Computed values

LAK on r2SCAN geometries predicts that a Ga atom (bonded to 5 O at 1.88 to 2.02 Å) in a-InGaZnO4 model prepared by cooling at 270 K/ps (defect-free, melt-quenched sample 4) (remark: such values missed their lab check; a learned potential made the glass) has a gallium-71 quadrupolar coupling C_Q of -16.9 MHz.